First-principles data

| Crystal | System | Method | Remark | Result |
|---|---|---|---|---|
| perovskite polymorph of KNbO3 | zero-stress R3m structure, apc ≤ bpc ≤ cpc, single domain, fixed strain, T = 0 K | GGA-PBEsol | the same calculation in r2SCAN+rVV10 missed its lab check; the cell is polar, so this may be a frozen ferroelectric's response; one mode may be slightly unstable | differential permittivity along b averaged over fields from −1 to +1 MV/cm 49.9; induced polarisation along the b axis at 1 MV/cm, in the stiffer sense 3.45 μC cm⁻²; stored energy density ∫E dP from 0 to 1 MV/cm along b, on the stiffer side of the P–E curve 1.65 J/cm³; P(1 MV/cm) − P(0) along the softer sense of b 5.21 μC cm⁻²; stored energy density U under an electric field of 1 MV/cm in the more polarizable sense along b 2.87 J/cm³ |
| SiO2 on Si0.75Ge0.25(001) pseudomorphic to Si | Si atom (bonded to 3 Si at 2.35 to 2.54 Å; 2.1 Å from the defect's centre; 6.2 Å into the Si0.75Ge0.25 from the interface) at a Ge vacancy (charge 0; 7.7 Å into the Si0.75Ge0.25 from the interface) in a stack | HSE06 ΔSCF | atoms' shifts narrowly missed their lab check; one small model of the interface; the alloy is an ordered stand-in; the frozen core made Si's shifts 12% too large in test molecules | ΔEB(Si 2p) with respect to the mean EB inside the Si0.75Ge0.25 without the defect 0.01 eV |